Computed values

Compound & Functional & Remark & σ(min. single-hop E$_{a}$) over void-adjacent sites (N$_{2}$ migration, q = 0) [eV] \\
\hline
an interstitial N2 molecule in amorphous InGaZnO4 of low density (5.53 g/cm³) & HISS & a learned potential made the glass; not checked against measurements; a lower hop is often missed; one hop doesn't show how mobile it is & 1.19 \\
interstitial N$_{2}$ molecule in 1:4:1 amorphous In-Ga-Zn oxide (ratio In:Ga:Zn) & r²SCAN & a learned potential made the glass; not checked against measurements; a lower hop is often missed; one hop doesn't show how mobile it is; the sites that gave a value needn't be typical & 0.72 \\
an interstitial N2 molecule in amorphous In-Ga oxide (In:Ga = 1:1) & HISS & a learned potential made the glass; not checked against measurements; a lower hop is often missed; one hop doesn't show how mobile it is & 1.18 \\
an interstitial N2 molecule in amorphous In-Zn oxide (In:Zn = 2:1) & HSE06 & a learned potential made the glass; not checked against measurements; a lower hop is often missed; one hop doesn't show how mobile it is & 0.53 \\